Calculated properties

Compound & Symmetry & System & Theory & Result \\
\hline
ScInTa2O8 & P2 & - & PBEsol & ΔEf -2.86 eV per atom \\
C6H4Br2S & P21/c & pressure: 1 GPa & HSE06+D3 & calculated Eg^dir 3.529 eV; reciprocal of the direction-averaged inverse hole effective mass 2.058 m0 \\